Calculated properties

* Cs2TlMoF6 in Fm-3m, (111) surface: r2SCAN+U E_vac − E_VBM 4.1 eV
* Cl1 N1 Th1 in P4/nmm: r2SCAN+rVV10 magnetic moment 0.0 μB per atom
* Br1 H1 O1 Pb1 in C2/m: r2SCAN+rVV10 maximum phonon frequency ω_max at the Gamma point (no NAC) 3712 cm⁻¹, dominant Raman peak position (120–400 cm⁻¹ window) 327 cm⁻¹, Raman scattering efficiency of the strongest peak in the 120–400 cm⁻¹ range 104.8 10⁻⁹ per cm and steradian, area of the dominant Raman band in the 120–400 cm⁻¹ window normalised to the whole-spectrum area 4 %, Raman efficiency summed over all non-longitudinal modes between 120 and 400 cm⁻¹ 190.7 10⁻⁹ per cm and steradian
* Ca1 O5 Sr4 in R-3m, wavelength: 248, thickness: 2000, diameter: 50, bias: 3, gap: HSE06, bands: semilocal: a photodiode's simulation (drift-diffusion, with HSE06's gap and AMSET on r2SCAN's bands) photodiode cut-off frequency 3.13 GHz, quantum efficiency at a wavelength of 248 nm 100 %, bandwidth × quantum efficiency 3.13 GHz, saturation photocurrent density 483.2 A/cm²